Calculated properties

1. diamond cubic Si in Fd-3m, interstitial Ta, charge 0, spin 1/2, about C3v symmetry, nucleus: Si with 4 Si at 2.32 to 2.35 Å, 4.84 Å from the atom with the most spin: hybrid DFT (HSE06) (remark: sensitive to the k-mesh; the isotropic part lacks core polarization) ²⁹Si Fermi contact term -55.4 MHz, ²⁹Si anisotropic hyperfine parameter b (with A∥ = a + 2b) -4.48 MHz
2. β-trisilicon tetranitride, Au dopant on a Si site, charge -2, spin 1/2, about C1 symmetry, nucleus: Si with 4 N at 1.65 to 1.75 Å, 3.17 Å from the atom with the most spin: PBEsol on HSE06 geometries (remark: the isotropic part lacks core polarization) ²⁹Si Fermi contact term 2.62 MHz, ²⁹Si anisotropic hyperfine parameter b (with A∥ = a + 2b) -0.73 MHz